When the recoil ejection of H from the surface of H/Si(110) at 1 ML on top Si sites, with an excess of 3.2 H per nm² (outermost H coordinated to 1 Si of the surface, kicked straight out along the normal, lateral cell area 1.25 nm², 0 K) is calculated with r2SCAN, the r(H–Si) of the bond to the substrate prior to the kick is 1.49 angstrom and the pre-kick Bader charge of the kicked H is -0.62 e.